At the rev-vdW-DF2 level, the surface reaction O₂(ad) → 2 O(ad) on Ru(0001) with coadsorbed acetylacetonate (acac) at 2.5 nm⁻² (1.59 nm² cell, acac: acetylacetonate) (remark: this method missed its lab check on clean surfaces' barriers; the barrier may be far too high, as the top wasn't joined to the reactant; any barrier to entering the layer is left out; no saddle, as the path falls straight to the products) shows a maximum energy along the proposed reaction path, relative to the gas-phase reactant of -2.25 eV.
According to optB88-vdW//rev-vdW-DF2, the bond scission of adsorbed AlI₃ that gives AlI₂* and I* on molybdenum (110) (remark: the same calculation in rev-vdW-DF2 missed its lab check; the barrier may be too low, as DFT didn't follow the whole path; it probably has a faster way to split; no saddle, as the path falls straight to the products; a reactant or product has no intact minimum) has a maximum energy along the proposed reaction path, relative to the gas-phase reactant of -4.16 eV.
At the RPBE//rev-vdW-DF2 level, the reaction SiH2F2* → SiHF2* + H* on Rh(111) (remark: it probably has a faster way to split; no saddle was found on the path; a reactant or product has no intact minimum) shows a maximum energy along the proposed reaction path, relative to the gas-phase reactant of 0.09 eV.
According to RPBE//rev-vdW-DF2, O₂* → 2 O* on Al/Ni-terminated NiAl(110) (remark: it probably has a faster way to split; no saddle, as the path falls straight to the products; a reactant or product has no intact minimum) has a maximum energy along the proposed reaction path, relative to the gas-phase reactant of -0.96 eV.
According to optB88-vdW//rev-vdW-DF2, surface decomposition of TiBr₄* to TiBr₃* + Br* on the Al termination of Al₃Ti(110) (remark: the same calculation in rev-vdW-DF2 missed its lab check; no saddle was found on the path) has a maximum energy along the proposed reaction path, relative to the gas-phase reactant of -2.04 eV.